With hybrid DFT (HSE06), we obtain for a neutral Pd-on-Cu antisite (next to 1 As, 5 Cu and 8 Pd) in Pd4Cu3As in I4/mmm (32-atom cell) a density of states within about 0.4 eV of the Fermi energy of 0.291 states/eV per atom.

With WC, we obtain for the (100) face of monoclinic La2AlSi in P21/m (thickness t = 5.8 Å) a density of states within about 0.2 eV of the Fermi energy of 1.361 states/eV per atom.

Calculations on cubic In6Al2PtO8 in Fm-3m with hybrid DFT (HSE06) yield a theoretical bandgap energy of 2.00 eV.

Calculations on rhombohedral Ba2PI in R-3m with vdW-DF-C09 (remark: doubtful) yield a harmonic mean of the directional hole effective masses of 1.595 m0.

Calculations on a neutral Hf-on-Zr antisite (site 2 of 3) in Hf4Zr3C2N5 in P1 (42-atom cell, from the pure elements) with PET-OMat-S (machine-learned potential) yield an E_f of -0.09 eV.

With optB88-vdW, we obtain for the (100) face of tetragonal LaZr2Ir2 in I4/mmm (thickness t = 4.5 Å) (remark: doubtful: it includes the strain energy of another functional's geometry) a surface formation energy of 1.60 J m-2.

Calculations on rhombohedral LiRuBi2O6 in R3 with DFT-PBEsol (remark: not the ground state; doubtful: the moment doesn't fit the electron count, so bands are partly filled on this k-mesh) yield a density of states within about 0.4 eV of the Fermi energy of 0.288 states/eV per atom, a DOS spin polarization near E_F of 2.71 % and a maximum site-projected spin moment of 1.299 Bohr magnetons.

Calculations on cubic KVCl6 in F-43m with hybrid DFT (HSE06) yield a cell volume per atom of 30.4 Å³ per atom.

With DFT (r2SCAN), we obtain for monoclinic Sr2IrGaO6 in C2/m an average bond length from Sr to its 12 closest atoms of 2.777 angstrom.

With DFT (r2SCAN), we obtain for the (001) surface of ScFe4P2 in P42/mnm (8.8 Å film) (remark: doubtful: it includes the strain energy of another functional's geometry) a surface formation energy of 1.92 J m-2.

With DFT (LDA), we obtain for a sheet of VOCl in Pmmn (2 layers) a work function Φ of 5.41 eV.

With DFT-PBEsol, we obtain for Mo substituting for Ta in Ba2LuTaO6 in Fm-3m (1 in 4) a substitution energy of 3.83 eV.

Calculations on Hf2SSe3 in P3m1 with r2SCAN+D3(BJ) yield a length of lattice vector a of 3.713 angstrom and a cell parameter along the c axis of 12.23 angstrom.

Calculations on the (11-20) face of hexagonal Nb4AuAlC2 in P-6m2 (thickness t = 7.8 Å) with WC yield a work function Φ of 3.41 eV.

Calculations on the (010) face of monoclinic Y3CoTe in P21/m (thickness t = 9.7 Å) with DFT-PBEsol yield a surface formation energy of 1.20 J m-2.

Calculations on the (11-20) face of rhombohedral PtBi2Se in R-3m (thickness t = 5.9 Å) with DFT-PBEsol yield a work function Φ of 4.48 eV.